Calculated properties

DFT (r2SCAN) gives a Zn atom (bonded to 4 O; 3.44 Å from the defect) at interstitial H (charge -1; as H on metal; nearest metals Zn at 1.6 Å, Zn at 1.7 Å, In at 3.3 Å, Zn at 3.4 Å and Zn at 3.4 Å) in amorphous InGaZnO4 of low density (5.24 g/cm³) (remark: not checked against measurements; a learned potential made the glass; usually not the lowest form at this charge; without the cell's charged background, about 0.2 eV higher per unit of positive charge; with the core hole its sign may differ) a ΔE_B(Zn 1s, initial state) with respect to the pristine-film Zn average of 0.05 eV and a change in the atom's initial-state Zn 1s binding energy on introducing the defect of -0.05 eV.